Calculated properties

- Au3AgSr4 (Pmm2): r²SCAN Sr-4d N(E_F) per eV per Sr atom 0.72, Ag-4d N(E_F) per eV per Ag atom 0.030, Au-5d N(E_F) per eV per Au atom 0.044
- CoNi3Te8 (C2/m): r2SCAN+rVV10 Ni-3d N(E_F) per eV per Ni atom 0.44, Co-3d N(E_F) per eV per Co atom 0.42, Te-5s N(E_F) per eV per Te atom 0.022, Te-5p N(E_F) per eV per Te atom 0.38
- Pt7Ca2Si12 (P-3): r²SCAN Ca-3d N(E_F) per eV per Ca atom 0.17, Pt-5d N(E_F) per eV per Pt atom 0.15, Si-3p N(E_F) per eV per Si atom 0.24
- ZnAu2Ag8 (C2/m): r²SCAN Ag-4d N(E_F) per eV per Ag atom 0.039, Au-5d N(E_F) per eV per Au atom 0.064, Zn-3d N(E_F) per eV per Zn atom 0.004
- Co4PtIn5 (P4/mmm): r²SCAN Co-3d N(E_F) per eV per Co atom 0.71, Pt-5d N(E_F) per eV per Pt atom 0.27, In-5s N(E_F) per eV per In atom 0.024, In-5p N(E_F) per eV per In atom 0.15
- CuPdSrSb2 (I-4m2): r²SCAN Sr-4d N(E_F) per eV per Sr atom 0.18, Pd-4d N(E_F) per eV per Pd atom 0.22, Cu-3d N(E_F) per eV per Cu atom 0.087, Sb-5s N(E_F) per eV per Sb atom 0.024, Sb-5p N(E_F) per eV per Sb atom 0.32
- ScNiSr2PO3 (P4/nmm): r²SCAN Sr-4d N(E_F) per eV per Sr atom 0.076, Ni-3d N(E_F) per eV per Ni atom 0.62, Sc-3d N(E_F) per eV per Sc atom 0.013, P-3p N(E_F) per eV per P atom 0.49, O-2p N(E_F) per eV per O atom 0.008
- La2Rh2Ga (Cmce): r²SCAN La-5d N(E_F) per eV per La atom 0.95, La-4f N(E_F) per eV per La atom 0.11, Rh-4d N(E_F) per eV per Rh atom 0.41, Ga-4s N(E_F) per eV per Ga atom 0.051, Ga-4p N(E_F) per eV per Ga atom 0.76
- GaTi4N2 (Cmcm): r²SCAN Ti-3d N(E_F) per eV per Ti atom 0.69, Ga-4s N(E_F) per eV per Ga atom 0.005, Ga-4p N(E_F) per eV per Ga atom 0.12, N-2p N(E_F) per eV per N atom 0.039
- Ca4Sr5 (I4/mmm): r²SCAN Sr-4d N(E_F) per eV per Sr atom 0.87, Ca-3d N(E_F) per eV per Ca atom 0.54
- AlPt6Fe (P4/mmm): r²SCAN Fe-3d N(E_F) per eV per Fe atom 0.26, Pt-5d N(E_F) per eV per Pt atom 0.76, Al-3p N(E_F) per eV per Al atom 0.12
- Cu2GaTeSe2 (Cc): r²SCAN Cu-3d N(E_F) per eV per Cu atom 0.45, Ga-4s N(E_F) per eV per Ga atom 0.015, Ga-4p N(E_F) per eV per Ga atom 0.050, Te-5s N(E_F) per eV per Te atom 0.010, Te-5p N(E_F) per eV per Te atom 0.82, Se-4p N(E_F) per eV per Se atom 0.39
- MgCoAl5 (P4/mmm): r²SCAN Co-3d N(E_F) per eV per Co atom 0.65, Al-3p N(E_F) per eV per Al atom 0.24
- Mg2In7 (P-31m): r²SCAN In-5s N(E_F) per eV per In atom 0.13, In-5p N(E_F) per eV per In atom 0.30
- SnGaAuZr (Pmmm): r²SCAN Zr-4d N(E_F) per eV per Zr atom 0.73, Au-5d N(E_F) per eV per Au atom 0.10, Ga-4s N(E_F) per eV per Ga atom 0.073, Ga-4p N(E_F) per eV per Ga atom 0.19, Sn-5s N(E_F) per eV per Sn atom 0.040, Sn-5p N(E_F) per eV per Sn atom 0.28
- Zn2TiMg (Fm-3m): r²SCAN Ti-3d N(E_F) per eV per Ti atom 1.20, Zn-3d N(E_F) per eV per Zn atom 0.011
- nickel(III) sulfide (R-3c): r²SCAN Ni-3d N(E_F) per eV per Ni atom 0.42, S-3p N(E_F) per eV per S atom 0.25
- AgCuNi2N (P4/mmm): r²SCAN Ni-3d N(E_F) per eV per Ni atom 0.84, Cu-3d N(E_F) per eV per Cu atom 0.074, Ag-4d N(E_F) per eV per Ag atom 0.024, N-2p N(E_F) per eV per N atom 0.40
- PdRuAs6 (C2/m): r²SCAN Ru-4d N(E_F) per eV per Ru atom 0.026, Pd-4d N(E_F) per eV per Pd atom 0.036, As-4s N(E_F) per eV per As atom 0.005, As-4p N(E_F) per eV per As atom 0.017
- AuSc5Se4 (I4/m): r²SCAN Au-5d N(E_F) per eV per Au atom 0.035, Sc-3d N(E_F) per eV per Sc atom 0.48, Se-4p N(E_F) per eV per Se atom 0.037
- Mn11TiZr (Cm): r²SCAN Zr-4d N(E_F) per eV per Zr atom 0.66, Ti-3d N(E_F) per eV per Ti atom 0.90, Mn-3d N(E_F) per eV per Mn atom 0.30
- CuRh9Mn2 (P4/mmm): r²SCAN Mn-3d N(E_F) per eV per Mn atom 0.60, Rh-4d N(E_F) per eV per Rh atom 1.30, Cu-3d N(E_F) per eV per Cu atom 0.50
- Ga8Co3Y3 (Immm): r²SCAN Y-4d N(E_F) per eV per Y atom 0.35, Co-3d N(E_F) per eV per Co atom 0.61, Ga-4s N(E_F) per eV per Ga atom 0.017, Ga-4p N(E_F) per eV per Ga atom 0.14
- ZrNb2C3 (Immm): r²SCAN Zr-4d N(E_F) per eV per Zr atom 0.28, Nb-4d N(E_F) per eV per Nb atom 0.49, C-2p N(E_F) per eV per C atom 0.17
- Ce2N2H (P-3m1): r²SCAN Ce-5d N(E_F) per eV per Ce atom 0.091, Ce-4f N(E_F) per eV per Ce atom 2.58, N-2p N(E_F) per eV per N atom 0.017, H-1s N(E_F) per eV per H atom 0.002
- Fe4LaB4 (P42/n): r²SCAN La-5d N(E_F) per eV per La atom 0.33, La-4f N(E_F) per eV per La atom 0.061, Fe-3d N(E_F) per eV per Fe atom 0.83, B-2p N(E_F) per eV per B atom 0.094
- Co4MnMo (F-43m): r²SCAN Mo-4d N(E_F) per eV per Mo atom 1.50, Mn-3d N(E_F) per eV per Mn atom 0.48, Co-3d N(E_F) per eV per Co atom 0.73
- Pt2NiCoLa8 (P2/m): r²SCAN La-5d N(E_F) per eV per La atom 0.81, La-4f N(E_F) per eV per La atom 0.083, Co-3d N(E_F) per eV per Co atom 0.32, Ni-3d N(E_F) per eV per Ni atom 0.23, Pt-5d N(E_F) per eV per Pt atom 0.10
- La2Pd2Au (Cmmm): r²SCAN La-5d N(E_F) per eV per La atom 0.93, La-4f N(E_F) per eV per La atom 0.10, Pd-4d N(E_F) per eV per Pd atom 0.15, Au-5d N(E_F) per eV per Au atom 0.083
- Al4CuCo3 (P4/mmm): r²SCAN Co-3d N(E_F) per eV per Co atom 0.34, Cu-3d N(E_F) per eV per Cu atom 0.057, Al-3p N(E_F) per eV per Al atom 0.12
- ZnAgZr (P-6m2): r²SCAN Zr-4d N(E_F) per eV per Zr atom 1.08, Ag-4d N(E_F) per eV per Ag atom 0.067, Zn-3d N(E_F) per eV per Zn atom 0.014
- CuNiMn4Se8 (F-43m): r²SCAN Cu-3d N(E_F) per eV per Cu atom 0.31, Ni-3d N(E_F) per eV per Ni atom 1.26, Mn-3d N(E_F) per eV per Mn atom 0.31, Se-4p N(E_F) per eV per Se atom 0.45